Relaxed structures from a DFT study of a free-standing 3.03 nm thick (111) film of OsAl (Pm-3m); 35 atomic layers, both faces Al-terminated

They can include metastable forms, forms that only their symmetry keeps from distorting, and reference structures, such as a clean host or a free molecule. Many lattices were held, and may come from another functional.

A film (18 Al and 17 Os atoms), relaxed in PBEsol:
35
Lattice="4.2392 0 0 2.1196 3.6713 0 0 0 44.4" pbc="T T F"
Al 4.239 2.448 7.586
Os 0 0 8.42
Al 2.12 1.224 9.203
Os 4.239 2.448 10.154
Al 0 0 10.975
Os 2.12 1.224 11.811
Al 4.239 2.448 12.711
Os 0 0 13.563
Al 2.12 1.224 14.416
Os 4.239 2.448 15.289
Al 0 0 16.158
Os 2.12 1.224 17.014
Al 4.239 2.448 17.88
Os 0 0 18.748
Al 2.12 1.224 19.605
Os 4.239 2.448 20.473
Al 0 0 21.337
Os 2.12 1.224 22.2
Al 4.239 2.448 23.063
Os 0 0 23.927
Al 2.12 1.224 24.795
Os 4.239 2.448 25.652
Al 0 0 26.52
Os 2.12 1.224 27.386
Al 4.239 2.448 28.242
Os 0 0 29.111
Al 2.12 1.224 29.984
Os 4.239 2.448 30.837
Al 0 0 31.689
Os 2.12 1.224 32.589
Al 4.239 2.448 33.425
Os 0 0 34.246
Al 2.12 1.224 35.197
Os 4.239 2.448 35.98
Al 0 0 36.814

A film (18 Al and 17 Os atoms), relaxed in r2SCAN:
35
Lattice="4.2392 0 0 2.1196 3.6713 0 0 0 44.4" pbc="T T F"
Al 4.239 2.448 7.606
Os 0 0 8.383
Al 2.12 1.224 9.216
Os 4.239 2.448 10.15
Al 0 0 10.959
Os 2.12 1.224 11.812
Al 4.239 2.448 12.706
Os 0 0 13.563
Al 2.12 1.224 14.413
Os 4.239 2.448 15.288
Al 0 0 16.159
Os 2.12 1.224 17.009
Al 4.239 2.448 17.882
Os 0 0 18.748
Al 2.12 1.224 19.604
Os 4.239 2.448 20.472
Al 0 0 21.337
Os 2.12 1.224 22.2
Al 4.239 2.448 23.063
Os 0 0 23.928
Al 2.12 1.224 24.796
Os 4.239 2.448 25.652
Al 0 0 26.518
Os 2.12 1.224 27.391
Al 4.239 2.448 28.241
Os 0 0 29.112
Al 2.12 1.224 29.987
Os 4.239 2.448 30.837
Al 0 0 31.694
Os 2.12 1.224 32.588
Al 4.239 2.448 33.441
Os 0 0 34.25
Al 2.12 1.224 35.184
Os 4.239 2.448 36.017
Al 0 0 36.794
